First-principles data

With r2SCAN+rVV10, we obtain for CaCu2SiSe4 [I-42m] a shear modulus of 11 GPa and a Young's modulus of 31 GPa.

Calculations on Dy3Sc2Ga3O12 [P1] with r²SCAN yield a shear modulus of 90 GPa and a Young's modulus of 235 GPa.

Calculations on florenskyite (TiFeP) with r²SCAN yield a shear modulus of 111 GPa and a Young's modulus of 273 GPa.

Calculations on hexagonal ZrVC2 [P63/mmc] with r²SCAN yield a shear modulus of 151 GPa and a Young's modulus of 378 GPa.

With r²SCAN, we obtain for tetragonal V5Ni2Rh [P-4m2] a shear modulus of 105 GPa and a Young's modulus of 273 GPa.

With r²SCAN, we obtain for monoclinic Ti8MoC6Sb2 [Cm] a shear modulus of 100 GPa and a Young's modulus of 248 GPa.

Calculations on monoclinic Ni(NO3)2·2H2O [P21/c] with r2SCAN+U+rVV10 yield a shear modulus of 21 GPa and a Young's modulus of 53 GPa.

Calculations on trigonal Ba6BiAl(BO3)6 [P-3m1] with r2SCAN+rVV10 yield a shear modulus of 39 GPa and a Young's modulus of 104 GPa.